First-principles data

formula; space group; functional; K0 [GPa]
Ag2AuIn4; C2/m; DFT (PBEsol); 57
MoSrS3; Pm-3m; r2SCAN meta-GGA; 95